The (100) surface of Ga4As3N (P-43m) was studied in r2SCAN+rVV10, where its surface energy equals 0.94 J/m2. Ce$_{4}$Ni$_{3}$Pt (Pmm2) (compare: mixture) was studied in PBEsol, where its volume in PBEsol equals 20.16 Å³ per atom, its formation energy in PBEsol equals -0.404 eV per atom and its largest moment on an atom in PBEsol equals 0.11 μB. Within r2SCAN+rVV10, TmAgTe2 (No. 164) is found to have a density of 7.99 g/cm³ and an energy above competing phases of 5 meV/atom. In experiments on TmAgTe2 (trigonal, CuScS2 type, P3m1), the density is 7.93 g/cm³ (X-ray). Within r²SCAN, SrBrCl (F$\bar{4}$3m) is found to have a magnetic moment of 0.00 μB/atom.